Computed values

Compound & Symmetry & System & Theory & Remark & Energy of solution ΔE$_{sol}$ (ZPE not included) [eV] & Solution energy including RPBE zero-point energy [eV] \\
\hline
Ni (nickel) & Fm$\bar{3}$m & F interstitial, ferromagnetic state, energetically preferred site, 4-fold Ni-coordinated F, HF as F source and H$_2$ as by-product & PBEsol on rescaled RPBE geometries & not checked against measurements & 4.66 & 4.62 \\